{"compound": "ordered In0.2Ga0.8As", "space_group": "I-4m2", "method": "DFT (PBEsol)", "volume [Å^3/atom]": 23.7}
{"compound": "Cd3IrAu2", "space_group": "P4/mmm", "method": "r2SCAN meta-GGA", "ρλ along the c-axis [10⁻¹⁶ Ω m²]": 11.97}
{"compound": "InAl3N3As", "space_group": "Pm", "system": "external pressure of 8 GPa", "method": "DFT (PBEsol)", "lowest zone-center optical phonon frequency (negative if imaginary) [cm⁻¹]": 70.35}
{"compound": "WIrTiAl", "space_group": "F-43m", "system": "on the lattice of NbIrTiAl", "method": "r2SCAN meta-GGA", "remark": "without LO-TO splitting", "highest Γ-point phonon frequency [cm⁻¹]": 304}
{"compound": "NbCu4", "space_group": "I4/m", "method": "r2SCAN meta-GGA", "remark": "without LO-TO splitting", "highest Γ-point phonon frequency [cm⁻¹]": 247}
{"compound": "CuNbF6", "space_group": "Fm-3m", "method": "LAK", "volume [Å^3/atom]": 16.9}
{"compound": "InGaAl4N2As4", "space_group": "Cm", "method": "DFT (PBEsol)", "remark": "doubtful: it relaxed to a cell whose proportions differ from the given one's by over 8%", "E_form [eV atom⁻¹]": -0.28}
{"compound": "BaSiCl6", "space_group": "Fm-3m", "method": "HSE06+BSE", "lowest direct exciton binding energy [eV]": 1.738, "RI at 589 nm (incl. excitons)": 1.789}